| Formula | System | Method | Remark | Result |
|---|---|---|---|---|
| Rh(211) with an adlayer of P atoms | 1.07 nm² cell | optB88-vdW//rev-vdW-DF2 | the surface itself rearranges | E_f per adsorbate at 16.9 nm⁻² (average, referenced to PH3(g) and H2(g)) -1.13 eV |
| adlayer of Cp on Si-terminated MnP-type RhSi(011) (axes b < a < c) | 1.58 nm² cell | RPBE//rev-vdW-DF2 | not checked against measurements; a forced packing, past saturation | E_f per adsorbate at 5.7 nm⁻² (average, referenced to CH4(g) and H2(g)) 7.74 eV |
| an adlayer of TiCp on Al-terminated Al3Ti(110) | 1.87 nm² cell | r²SCAN+rVV10//rev-vdW-DF2 | not checked against measurements; at best metastable in rev-vdW-DF2; a forced packing, past saturation | E_f per adsorbate at 4.8 nm⁻² (average, referenced to Ti(s), CH4(g) and H2(g)) 5.57 eV |
| SiH3 overlayer on CsCl-structured RuSi(110) with both Ru and Si exposed | 0.97 nm² cell | rev-vdW-DF2 | not checked against measurements; the surface itself rearranges; a forced packing, past saturation | E_f per adsorbate at 9.3 nm⁻² (average, referenced to SiH4(g) and H2(g)) -0.21 eV |
| SiH3 adsorbed on Ni/Si-terminated NiSi(111) | 1.16 nm² cell | RPBE//rev-vdW-DF2 | not checked against measurements | E_f per adsorbate at 6.9 nm⁻² (average, referenced to SiH4(g) and H2(g)) 0.12 eV; E_f per adsorbate at 7.8 nm⁻² (average, referenced to SiH4(g) and H2(g)) 0.23 eV; E_f per adsorbate at 8.6 nm⁻² (average, referenced to SiH4(g) and H2(g)) 0.46 eV; E_f per adsorbate at 10.4 nm⁻² (average, referenced to SiH4(g) and H2(g)) 0.93 eV |
| an adlayer of CHC on Sc/Si-terminated ScSi(010) (axes c < a < b) | 1.16 nm² cell | rev-vdW-DF2 | not checked against measurements; the surface itself rearranges; at best metastable in rev-vdW-DF2; lies above a mixture of thinner and denser layers in rev-vdW-DF2 | E_f per adsorbate at 8.6 nm⁻² (average, referenced to CH4(g) and H2(g)) 3.59 eV |
| adlayer of MoCp on Si-terminated tetragonal MoSi2(112) | 1.65 nm² cell | rev-vdW-DF2 | not checked against measurements | E_f per adsorbate at 0.6 nm⁻² (average, referenced to Mo(s), CH4(g) and H2(g)) 3.40 eV; E_f per adsorbate at 1.2 nm⁻² (average, referenced to Mo(s), CH4(g) and H2(g)) 3.33 eV; E_f per adsorbate at 1.8 nm⁻² (average, referenced to Mo(s), CH4(g) and H2(g)) 3.39 eV; E_f per adsorbate at 2.4 nm⁻² (average, referenced to Mo(s), CH4(g) and H2(g)) 3.42 eV; E_f per adsorbate at 3.0 nm⁻² (average, referenced to Mo(s), CH4(g) and H2(g)) 3.67 eV; E_f per adsorbate at 3.6 nm⁻² (average, referenced to Mo(s), CH4(g) and H2(g)) 3.92 eV |
| an adlayer of atomic F on Ni(111) | 0.85 nm² cell | r²SCAN+rVV10//rev-vdW-DF2 | not checked against measurements | average formation energy per adsorbate at a coverage of 1.2 nm⁻², relative to gas-phase F2 -3.49 eV |
| CHC adsorbate layer on the Si termination of HfSi(210) (axis convention b < c < a) | 1.07 nm² cell | optB88-vdW//rev-vdW-DF2 | not checked against measurements | E_f per adsorbate at 0.9 nm⁻² (average, referenced to CH4(g) and H2(g)) 2.89 eV; E_f per adsorbate at 1.9 nm⁻² (average, referenced to CH4(g) and H2(g)) 2.91 eV; E_f per adsorbate at 2.8 nm⁻² (average, referenced to CH4(g) and H2(g)) 2.88 eV; E_f per adsorbate at 3.7 nm⁻² (average, referenced to CH4(g) and H2(g)) 2.91 eV; E_f per adsorbate at 4.7 nm⁻² (average, referenced to CH4(g) and H2(g)) 3.05 eV; E_f per adsorbate at 5.6 nm⁻² (average, referenced to CH4(g) and H2(g)) 3.11 eV |
| an adlayer of atomic Si on Si-terminated TaSi2(10-12) | 1.53 nm² cell | RPBE//rev-vdW-DF2 | not checked against measurements; lies above a mixture of thinner and denser layers in rev-vdW-DF2 | E_f per adsorbate at 2.0 nm⁻² (average, referenced to SiH4(g) and H2(g)) -0.14 eV |
| SiH adlayer on the Si-terminated Mo5Si3(110) surface | 1.01 nm² cell | r²SCAN+rVV10//rev-vdW-DF2 | not checked against measurements | E_f per adsorbate at 1.0 nm⁻² (average, referenced to SiH4(g) and H2(g)) -0.55 eV; E_f per adsorbate at 6.0 nm⁻² (average, referenced to SiH4(g) and H2(g)) -0.52 eV; E_f per adsorbate at 8.0 nm⁻² (average, referenced to SiH4(g) and H2(g)) -0.44 eV; E_f per adsorbate at 9.9 nm⁻² (average, referenced to SiH4(g) and H2(g)) -0.35 eV; E_f per adsorbate at 10.9 nm⁻² (average, referenced to SiH4(g) and H2(g)) -0.30 eV; E_f per adsorbate at 11.9 nm⁻² (average, referenced to SiH4(g) and H2(g)) -0.22 eV |
| Ru(10-11) with an adlayer of C atoms | 0.93 nm² cell | optB88-vdW//rev-vdW-DF2 | the surface itself rearranges | E_f per adsorbate at 11.9 nm⁻² (average, referenced to CH4(g) and H2(g)) 1.68 eV; E_f per adsorbate at 13.0 nm⁻² (average, referenced to CH4(g) and H2(g)) 1.70 eV; E_f per adsorbate at 15.1 nm⁻² (average, referenced to CH4(g) and H2(g)) 1.79 eV |
| adsorbed layer of H atoms on Al-terminated NiAl(100) | 1.0 nm² cell | rev-vdW-DF2 | not checked against measurements | average formation energy per adsorbate at a coverage of 14.1 nm⁻², relative to gas-phase H2 -0.24 eV; average formation energy per adsorbate at a coverage of 16.1 nm⁻², relative to gas-phase H2 -0.21 eV; average formation energy per adsorbate at a coverage of 20.1 nm⁻², relative to gas-phase H2 -0.14 eV; average formation energy per adsorbate at a coverage of 23.1 nm⁻², relative to gas-phase H2 -0.08 eV |
| atomic nitrogen overlayer on the silicon-terminated (210) face of TiSi (unit cell with b < c < a) | 0.97 nm² cell | optB88-vdW//rev-vdW-DF2 | not checked against measurements; the surface itself rearranges; lies above a mixture of thinner and denser layers in rev-vdW-DF2; may be far too high, as forms that rebuild the surface were set aside | average formation energy per adsorbate at a coverage of 12.3 nm⁻², relative to gas-phase N2 -1.01 eV |
| an adlayer of CHC on Al/Sc-terminated Al3Sc(111) | 1.16 nm² cell | optB88-vdW//rev-vdW-DF2 | not checked against measurements; the surface itself rearranges | E_f per adsorbate at 6.9 nm⁻² (average, referenced to CH4(g) and H2(g)) 2.87 eV |
| CH3COCHCOCH3 adsorbate layer on the iridium (111) surface | 1.03 nm² cell, acac: acetylacetonate | r²SCAN+rVV10//rev-vdW-DF2 | not checked against measurements; at best metastable in rev-vdW-DF2; a forced packing, past saturation | adsorbate formation energy, averaged over all adsorbates at 4.8/nm², with respect to CH4(g), H2O(g) and H2(g) 5.78 eV |
| Si-terminated PtSi(011) bearing a SiH3 adlayer (axes b < a < c) | 1.58 nm² cell | RPBE//rev-vdW-DF2 | not checked against measurements | E_f per adsorbate at 7.6 nm⁻² (average, referenced to SiH4(g) and H2(g)) 0.08 eV; E_f per adsorbate at 8.9 nm⁻² (average, referenced to SiH4(g) and H2(g)) 0.37 eV; E_f per adsorbate at 10.1 nm⁻² (average, referenced to SiH4(g) and H2(g)) 0.64 eV |
| an adlayer of CN on Al-terminated γ-TiAl(110) | 1.37 nm² cell | RPBE//rev-vdW-DF2 | not checked against measurements; the surface itself rearranges; at best metastable in rev-vdW-DF2; may be far too high, as forms that rebuild the surface were set aside | adsorbate formation energy, averaged over all adsorbates at 14.6/nm², with respect to CH4(g), NH3(g) and H2(g) 2.30 eV |
| an adlayer of CN on Co/Si-terminated CoSi(100) | 1.17 nm² cell | optB88-vdW//rev-vdW-DF2 | not checked against measurements | adsorbate formation energy, averaged over all adsorbates at 0.9/nm², with respect to CH4(g), NH3(g) and H2(g) 2.19 eV; adsorbate formation energy, averaged over all adsorbates at 5.1/nm², with respect to CH4(g), NH3(g) and H2(g) 2.32 eV; adsorbate formation energy, averaged over all adsorbates at 6.8/nm², with respect to CH4(g), NH3(g) and H2(g) 2.36 eV |
| CH3O adsorbed on Al/Co-terminated CoAl(110) | 0.91 nm² cell | RPBE//rev-vdW-DF2 | not checked against measurements; the surface itself rearranges; at best metastable in rev-vdW-DF2 | adsorbate formation energy, averaged over all adsorbates at 13.2/nm², with respect to CH4(g), H2O(g) and H2(g) 2.00 eV |
| adlayer of WCp on Si-terminated tetragonal WSi2(112) | 1.66 nm² cell | rev-vdW-DF2 | not checked against measurements; the surface itself rearranges; at best metastable in rev-vdW-DF2; a forced packing, past saturation | E_f per adsorbate at 5.4 nm⁻² (average, referenced to W(s), CH4(g) and H2(g)) 6.76 eV |
| Cl adlayer on the mixed Al/Rh-terminated RhAl(110) surface | 1.01 nm² cell | rev-vdW-DF2 | not checked against measurements | average formation energy per adsorbate at a coverage of 8.9 nm⁻², relative to gas-phase Cl2 -1.81 eV; average formation energy per adsorbate at a coverage of 11.9 nm⁻², relative to gas-phase Cl2 -1.37 eV |
| CH2CHCH2 overlayer on Co(0001) | 0.85 nm² cell | optB88-vdW//rev-vdW-DF2 | not checked against measurements | E_f per adsorbate at 1.2 nm⁻² (average, referenced to CH4(g) and H2(g)) 2.03 eV; E_f per adsorbate at 2.4 nm⁻² (average, referenced to CH4(g) and H2(g)) 2.12 eV; E_f per adsorbate at 3.5 nm⁻² (average, referenced to CH4(g) and H2(g)) 2.17 eV; E_f per adsorbate at 4.7 nm⁻² (average, referenced to CH4(g) and H2(g)) 2.57 eV; E_f per adsorbate at 5.9 nm⁻² (average, referenced to CH4(g) and H2(g)) 2.91 eV |
| overlayer of CH3O on Si-terminated C54-phase TiSi2(111) | 1.36 nm² cell | optB88-vdW//rev-vdW-DF2 | not checked against measurements | adsorbate formation energy, averaged over all adsorbates at 0.7/nm², with respect to CH4(g), H2O(g) and H2(g) 0.04 eV |
| adlayer of atomic C on Ni-terminated δ-Ni2Si(100) (axes b < a < c) | 1.05 nm² cell | rev-vdW-DF2 | not checked against measurements; the surface itself rearranges; may be far too high, as forms that rebuild the surface were set aside | E_f per adsorbate at 7.6 nm⁻² (average, referenced to CH4(g) and H2(g)) 2.76 eV |
| NH overlayer on Cu(111) | 0.9 nm² cell | optB88-vdW//rev-vdW-DF2 | - | E_f per adsorbate at 1.1 nm⁻² (average, referenced to NH3(g) and H2(g)) 0.66 eV; E_f per adsorbate at 4.4 nm⁻² (average, referenced to NH3(g) and H2(g)) 0.66 eV |
| NH adlayer on the Si-terminated CoSi2(111) surface | 1.12 nm² cell | RPBE//rev-vdW-DF2 | not checked against measurements; the surface itself rearranges | E_f per adsorbate at 3.6 nm⁻² (average, referenced to NH3(g) and H2(g)) 0.33 eV; E_f per adsorbate at 9.9 nm⁻² (average, referenced to NH3(g) and H2(g)) 0.43 eV; E_f per adsorbate at 10.8 nm⁻² (average, referenced to NH3(g) and H2(g)) 0.46 eV; E_f per adsorbate at 11.7 nm⁻² (average, referenced to NH3(g) and H2(g)) 0.48 eV; E_f per adsorbate at 15.2 nm⁻² (average, referenced to NH3(g) and H2(g)) 0.59 eV |
| an adlayer of atomic C on N/Ti-terminated TiN(100) | 1.07 nm² cell | RPBE//rev-vdW-DF2 | not checked against measurements; the surface itself rearranges; at best metastable in rev-vdW-DF2 | E_f per adsorbate at 7.5 nm⁻² (average, referenced to CH4(g) and H2(g)) 3.67 eV |
| CH3O adsorbed on Al-terminated θ-CuAl2(001) | 1.46 nm² cell | RPBE//rev-vdW-DF2 | not checked against measurements; the surface itself rearranges | adsorbate formation energy, averaged over all adsorbates at 5.5/nm², with respect to CH4(g), H2O(g) and H2(g) 0.33 eV; adsorbate formation energy, averaged over all adsorbates at 8.2/nm², with respect to CH4(g), H2O(g) and H2(g) 0.45 eV |
| an adlayer of EtCp on Mo(110) | 1.75 nm² cell | RPBE//rev-vdW-DF2 | not checked against measurements | E_f per adsorbate at 4.0 nm⁻² (average, referenced to CH4(g) and H2(g)) 8.39 eV |
| adlayer of acac on Si-terminated NiSi2(111) | 1.15 nm² cell, acac: acetylacetonate | optB88-vdW//rev-vdW-DF2 | not checked against measurements | adsorbate formation energy, averaged over all adsorbates at 0.9/nm², with respect to CH4(g), H2O(g) and H2(g) 3.78 eV; adsorbate formation energy, averaged over all adsorbates at 1.7/nm², with respect to CH4(g), H2O(g) and H2(g) 3.79 eV; adsorbate formation energy, averaged over all adsorbates at 2.6/nm², with respect to CH4(g), H2O(g) and H2(g) 3.93 eV; adsorbate formation energy, averaged over all adsorbates at 3.5/nm², with respect to CH4(g), H2O(g) and H2(g) 4.06 eV; adsorbate formation energy, averaged over all adsorbates at 4.3/nm², with respect to CH4(g), H2O(g) and H2(g) 4.12 eV; adsorbate formation energy, averaged over all adsorbates at 5.2/nm², with respect to CH4(g), H2O(g) and H2(g) 4.30 eV |
| an adlayer of NH on Si/Ti-terminated Ti5Si3(0001) | 1.44 nm² cell | rev-vdW-DF2 | not checked against measurements; the program warned about an electronic state | E_f per adsorbate at 0.7 nm⁻² (average, referenced to NH3(g) and H2(g)) -2.04 eV; E_f per adsorbate at 2.8 nm⁻² (average, referenced to NH3(g) and H2(g)) -1.64 eV |